Q: What does LAK give for Au3Cd (space group Pm-3m) (r2SCAN structure)?
A: The mean Fermi velocity is 14.4 ×10⁵ m/s.

Q: What does r2SCAN with spin–orbit coupling give for Na2CdPb (space group F-43m) (r2SCAN structure)?
A: The mean Fermi velocity is 7.70 ×10⁵ m/s.

Task: estimate the r²SCAN result for Sn2Ga3Ni5 (space group Cmcm, No. 63) (r2SCAN structure, axes a < c < b).
Answer: mean Fermi velocity 5.71 ×10⁵ m/s

Task: estimate the GGA-PBEsol result for InAuLu (space group P-62m, No. 189) (r2SCAN structure).
Answer: mean Fermi velocity 6.26 ×10⁵ m/s